DFT results

K2BiScTe4 (P2/c) by HSE06 -> V/N 35 Å3/atom